Simulation summary

1. reduced-density amorphous InGaZnO4 (ρ = 4.75 g cm⁻³), O atom (bonded to 2 In and 1 Zn at 1.90 to 2.03 Å), no defects, quench #2: LAK on r2SCAN geometries (remark: such values missed their lab check; a learned potential made the glass) ¹⁷O quadrupolar coupling constant C_Q 4.92 MHz